GeSbTe3 [R-3, #148] / PET-OMat-S+D3(BJ) (machine-learned potential) / average volume per atom: 31.3 Å³/atom